First-principles data

Crystal, Space group, Case, Method, Remark, Energy of substitution [eV]
Ba3AlSb2O9, P-3m1, "N substituting for O (next to 2 Sb), 1 in 18", PBEsol, -, 3.43
Nb3In, Pm-3n, "Pb_In, 1 out of 8", PET-OMat-S (machine-learned potential), -, 0.37
SrMgPdSi2, I-4m2, "Co_Pd, 1 out of 5", r²SCAN+rVV10, -, 1.63
SnSi5C6, P-4m2, "Ga substituting for Sn, 1 in 4", r²SCAN+SOC, -, -0.82
Co21Ga2B6, Fm-3m, "C_B, 1 out of 6", r²SCAN, -, 1.03
HfTi4Al2C3, R3m, "Nb_Hf, 1 out of 4", WC, doubtful: it includes the strain energy of another functional's geometry, 0.02
CaLaBi6, P4/mmm, "As_Bi (next to 8 Bi and 4 Ca), 1 out of 24", TM, doubtful: it includes the strain energy of another functional's geometry, 0.18
Ca2Mg9La, C2/m, "Zn_Mg (site 3 of 3), 1 out of 27", HSE06, -, -0.16
Y5SbSe4, C2/m, "Cl_Se (site 2 of 2), 1 out of 20", r²SCAN, doubtful, 1.36
Zr2N, I4_1/amd, "O_N, 1 out of 10", r²SCAN+D3(BJ)-ATM, -, -1.60
Ag4Al3, I4mm, "Ni_Al (site 3 of 3), 1 out of 15", HSE06, -, -1.24
Ca9In3O2, P-3m1, "Ge_In (site 2 of 2), 1 out of 6", vdW-DF2, doubtful: it includes the strain energy of another functional's geometry, -0.64
Th2N2Se, P-3m1, "Te_Se, 1 out of 6", PBEsol, -, 1.16
SbSeCl, P6_3mc, "As_Se, 1 out of 18", LDA, doubtful: it includes the strain energy of another functional's geometry, 1.30
ordered Zr0.75Ti0.25Te2, -, "Cl_Te (next to 1 Ti and 2 Zr) in a sheet, 1 out of 24", r²SCAN, doubtful, -1.25
TaMoTe4, -, "Bi_Te (site 2 of 4) in a sheet, 1 out of 24", PBEsol, -, 1.08
cubic antiperovskite Ca3GeO, Pm-3m, "As_O, 1 out of 7", r²SCAN, -, 7.00
cadmium silicon diphosphide chalcopyrite, -, "Te_P, 1 out of 16", MACE-MPA-0 (machine-learned potential), -, 0.55
Sn4S4Se3Te, Cm, "In_Sn (site 3 of 3), 1 out of 8", PBEsol, -, 0.23
Y2Pd5Si2, P4/mmm, "Sn substituting for Si, 1 in 8", r²SCAN+SOC, doubtful: it includes the strain energy of another functional's geometry, 1.21
Ag5Sn2, P-1, "Zn_Ag (next to 8 Ag and 4 Sn), 1 out of 20", PET-OMat-S (machine-learned potential), -, 0.11
monoclinic zirconium(IV) oxide, -, "Mn_Zr, 1 out of 8", r²SCAN, -, 6.24
Mg4Pt3, R-3m, "Au substituting for Pt (14-fold site), 1 in 12", r²SCAN, -, 0.48
Cr6AlP, Pm-3, "Cu_Cr, 1 out of 24", LDA, doubtful: it includes the strain energy of another functional's geometry, 1.75